DFT results

[DFT (LDA)] Mg3ZnSeS2Te [C2]: calculated E_gap = 1.27 eV